Calculated properties

According to HSE06, rhodium at the hafnium position in monoclinic hafnium(IV) oxide (P2_1/c) (charge 0, spin 1/2, about C1 symmetry, nucleus: Hf with 7 O at 2.04 to 2.22 Å, 3.17 Å from the atom with the most spin) (remark: hardly checked against measurements for such a metal; the isotropic part lacks core polarization) has an isotropic hyperfine coupling constant of ¹⁷⁷Hf of 14.4 MHz and a ¹⁷⁷Hf anisotropic hyperfine parameter b (A∥ = a + 2b) of 1.04 MHz.
At the r²SCAN on HSE06 geometries level, an oxygen vacancy paired with boron at the silicon position in zircon-type hafnium(IV) silicate (charge +2, spin 1/2, about Cs symmetry, nucleus: Hf with 7 O at 2.08 to 2.25 Å, 2.25 Å from the atom with the most spin) (remark: the isotropic part lacks core polarization) shows an isotropic hyperfine coupling constant of ¹⁷⁷Hf of -15.8 MHz and a ¹⁷⁷Hf anisotropic hyperfine parameter b (A∥ = a + 2b) of -0.96 MHz.